Calculated properties

HSE gives t-ZrO2 (+1.5% [001]/[110] shear strain) a mean distance to the nearest neighbour of 2.071 Å, a shortest distance from Zr to its first shell of neighbours of 2.071 Å and a longest distance from Zr to its first shell of neighbours of 2.074 Å. r²SCAN predicts that Ni7Ag4 in C2/m, No. 12 (cell parameters taken from Pt7Ag4) has a mean distance to the nearest neighbour of 2.553 Å and a mean distance from the Ni site to its 12 nearest neighbours of 2.665 Å. r2SCAN+rVV10 predicts that a two-dimensional crystal of GeGa2Se4 has a mean distance to the nearest neighbour of 2.546 Å, a height between the outermost atoms of 9.543 Å, a lattice constant a of 3.736 Å and a mean distance from the Ga site to its 6 nearest neighbours of 2.636 Å. GGA-PBEsol predicts that CsNa2TaSe4 in I-42m, No. 121 (cell parameters taken from CsNa2VSe4) has a mean distance to the nearest neighbour of 2.656 Å and a mean distance from the Ta site to its 4 nearest neighbours of 2.394 Å. r²SCAN predicts that CoAl5 in P4/mmm, No. 123 (cell parameters taken from AgAl5) has a mean distance to the nearest neighbour of 2.676 Å and a mean distance from the Co site to its 12 nearest neighbours of 2.618 Å. r²SCAN gives CuTi4Al5 in P4/mmm, No. 123 (+2.25% [001]/[110] shear strain) a mean distance to the nearest neighbour of 2.717 Å, a shortest distance from Al to its first shell of neighbours of 2.535 Å and a longest distance from Al to its first shell of neighbours of 2.883 Å. r²SCAN gives Ni3B2 in Immm, No. 71 (uniaxial [001] strain of +2%, laterally clamped) a mean distance to the nearest neighbour of 1.971 Å, a shortest distance from Ni to its first shell of neighbours of 2.018 Å and a longest distance from Ni to its first shell of neighbours of 2.772 Å. GGA-PBEsol gives Li2BaCrO4 in I-42m, No. 121 (AFM ↑↑↓↓) a mean distance to the nearest neighbour of 1.955 Å. r²SCAN predicts that Mo3CrAl2C2 in P3m1, No. 156 (+2.25% [1-100]/[11-20] shear strain) has a mean distance to the nearest neighbour of 2.223 Å, a shortest distance from C to its first shell of neighbours of 1.968 Å and a longest distance from C to its first shell of neighbours of 2.127 Å. GGA-PBEsol predicts that SrCuCrS3 in P2_1/m, No. 11 (90° spiral magnetic order) has a mean distance to the nearest neighbour of 2.419 Å. GGA-PBEsol gives MnPd5 in Amm2, No. 38 (uniaxial [100] strain of +1.5%, laterally clamped) a mean distance to the nearest neighbour of 2.720 Å, a shortest distance from Pd to its first shell of neighbours of 2.715 Å and a longest distance from Pd to its first shell of neighbours of 2.768 Å. r²SCAN gives Rb3SiH7 in P4/mbm (on the lattice of K3SiH7) a mean distance to the nearest neighbour of 2.006 Å and a mean distance from the Rb site to its first shell of neighbours of 2.760 Å. r²SCAN predicts that PdAuAg2In6 in P2, No. 3 (cell parameters taken from PdAuAg2Sn6) has a mean distance to the nearest neighbour of 2.778 Å and a mean distance from the In site to its first shell of neighbours of 3.053 Å. r²SCAN gives CoIrGe2 in P2_1, No. 4 (uniaxial [001] strain of +1.6%, laterally clamped) a mean distance to the nearest neighbour of 2.343 Å, a shortest distance from Co to its first shell of neighbours of 2.301 Å and a longest distance from Co to its first shell of neighbours of 3.056 Å. HSE predicts that PtS in P42/m (+1.5% shear strain between [100] and [001]) has a mean distance to the nearest neighbour of 2.316 Å, a shortest distance from S to its first shell of neighbours of 2.303 Å and a longest distance from S to its first shell of neighbours of 2.348 Å. r²SCAN gives Nb8AlCr3Mo4 in Pm-3m, No. 221 (cell parameters taken from Nb8Ta3AlMo4) a mean distance to the nearest neighbour of 2.791 Å and a mean distance from the Cr site to its 8 nearest neighbours of 2.801 Å. r²SCAN gives Fe6SnGe in P4/mmm (on the lattice of Fe6GaGe) a mean distance to the nearest neighbour of 2.538 Å and a mean distance from the Sn site to its 12 nearest neighbours of 2.618 Å. r²SCAN gives LaLuAu2O6 in R32, No. 155 (cell parameters taken from LaLuCu2O6) a mean distance to the nearest neighbour of 2.022 Å and a mean distance from the Au site to its 6 nearest neighbours of 1.995 Å. r²SCAN gives Pt3Ir2CuAl6 in Cmmm, No. 65 (cell parameters taken from Pt3Ni2CuAl6) a mean distance to the nearest neighbour of 2.584 Å and a mean distance from the Ir site to its 14 nearest neighbours of 2.772 Å. r²SCAN predicts that In3AlP2Sb2 in P3m1 (on the lattice of In3AlAs2Sb2) has a mean distance to the nearest neighbour of 2.627 Å and a mean distance from the P site to its 4 nearest neighbours of 2.605 Å. r²SCAN predicts that SrO6Br2 in C2/c, No. 15 (cell parameters taken from BaO6Br2) has a mean distance to the nearest neighbour of 1.775 Å and a mean distance from the Sr site to its 10 nearest neighbours of 2.827 Å. r²SCAN gives HfZrB in P2/m, No. 10 (biaxially strained by +1.6% in the (001) plane, cell otherwise fixed) a mean distance to the nearest neighbour of 2.495 Å, a shortest distance from Zr to its first shell of neighbours of 2.534 Å and a longest distance from Zr to its first shell of neighbours of 3.304 Å. GGA-PBEsol gives VGaGe in P3_112, No. 151 (cell parameters taken from VSiGe) a mean distance to the nearest neighbour of 2.525 Å and a mean distance from the Ga site to its 10 nearest neighbours of 2.622 Å. GGA-PBEsol predicts that Ba4AsCl5 in Immm (on the lattice of Ba4AsBr5) has a mean distance to the nearest neighbour of 3.163 Å and a mean distance from the Cl site to its first shell of neighbours of 3.404 Å. HSE06+D3 gives C4H6N2S2Ge in Pmmn (on the lattice of C4H6N2S2Sn) a mean distance to the nearest neighbour of 1.229 Å and a mean distance from the Ge site to its 4 nearest neighbours of 1.887 Å. HSE predicts that Ru2Ge3 in R-3c, No. 167 (biaxially strained by +1% in the (10-10) plane, cell otherwise fixed) has a mean distance to the nearest neighbour of 2.412 Å, a shortest distance from Ge to its first shell of neighbours of 2.410 Å and a longest distance from Ge to its first shell of neighbours of 2.521 Å. r²SCAN gives Pb3CdSnTe5 in R3m, No. 160 (biaxially strained by +1.6% in the (0001) plane, cell otherwise fixed) a mean distance to the nearest neighbour of 3.215 Å, a shortest distance from Cd to its first shell of neighbours of 3.123 Å and a longest distance from Cd to its first shell of neighbours of 3.129 Å. r²SCAN predicts that AgAlTiTe4 in I-4, No. 82 (cell parameters taken from AgAlSnTe4) has a mean distance to the nearest neighbour of 2.661 Å and a mean distance from the Ti site to its 4 nearest neighbours of 2.634 Å. r²SCAN gives MgSnF6 in Fm-3m (on the lattice of MgTiF6) (remark: doubtful) a mean distance to the nearest neighbour of 1.903 Å. r²SCAN predicts that TaGeNi12Ga2 in I4/mmm, No. 139 (biaxially strained by -4.5% in the (001) plane, cell otherwise fixed) has a mean distance to the nearest neighbour of 2.404 Å, a shortest distance from Ga to its first shell of neighbours of 2.417 Å and a longest distance from Ga to its first shell of neighbours of 2.470 Å. r²SCAN predicts that Ti2Cu3 in Cmcm, No. 63 (+1.5% [001]/[100] shear strain) has a mean distance to the nearest neighbour of 2.569 Å, a shortest distance from Cu to its first shell of neighbours of 2.536 Å and a longest distance from Cu to its first shell of neighbours of 2.835 Å. GGA-PBEsol predicts that NbB2 in P6/mmm (on the lattice of CrB2) has a mean distance to the nearest neighbour of 1.888 Å and a mean distance from the Nb site to its 12 nearest neighbours of 2.250 Å.